Compound & Symmetry & Method & Calculated bandgap [eV] \\
\hline
Fe3Ta2V & R-3m & PBEsol+DMFT & 0.00 \\
SrTiPt2Ga & I-4m2 & HSE06 hybrid DFT & 0.00 \\